Computed values

Q: What does r²SCAN give for N-doped amorphous Ga-Zn-O (one N_O, Ga:Zn = 1:1) (O site, originally CN = 3 with r(O–Ga) = 1.84, 1.89 Å and r(O–Zn) = 1.91 Å) (remark: a learned potential made the glass; not checked against measurements, and a related check on crystals missed; one site in one model)?
A: The energy of the oxygen vacancy filling reaction with half a molecule of N<sub>2</sub> (defect charge 0 unfilled and -1 filled, Fermi level at the conduction band minimum, negative if favoured) is -0.40 eV and the energy of the oxygen vacancy filling reaction with half a molecule of N<sub>2</sub> (defect charge +2 unfilled and -1 filled, Fermi level at the conduction band minimum, negative if favoured) is -1.26 eV.

Q: What does ωB97M-V with measured sublimation enthalpies give for the reaction Ir(CH2CHCH2)3(g) + 51/4 O2(g) → Ir(s) + 9 CO2(g) + 15/2 H2O(g) (remark: this method missed its lab check)?
A: The reaction enthalpy ΔH at T = 298 K is -56.81 eV.

Q: What does r2SCAN+rVV10 give for the band of the antisymmetric deformation of CH3 bonded to C (mixed with the scissor of CH2 bonded to C and N; 6 modes per cell) at the reacting site after the step O-H* + Hf(NEtMe)4 → O-Hf(NEtMe)3* + HNEtMe on dimerized Ge(100)-(2×1) slab with one Ge–OH and one Ge–H bond per dimer (all Ge–OH on the same side of the row) (lateral cell size 1.3 nm²) (remark: not checked against measurements; this method's intensities are noisy on Si and Ge, and weak ones by twofold or more; the product may have lower forms)?
A: The IR intensity per cell from the dynamic dipole normal to the surface is 11 km/mol.

Task: estimate the HSE06 result for antimony replacing selenium (SbSe) in GeAsSe in Pnna.
Answer: nearest-neighbour Sb–Ge distance, charge state +1 2.68 Å, Δr(Sb) from the lattice site, q = +1 0.75 Å, nearest-neighbour Sb–Ge distance, charge state 0 2.60 Å, Δr(Sb) from the lattice site, q = 0 0.38 Å, nearest-neighbour Sb–Ge distance, charge state -1 2.56 Å and Δr(Sb) from the lattice site, q = -1 0.35 Å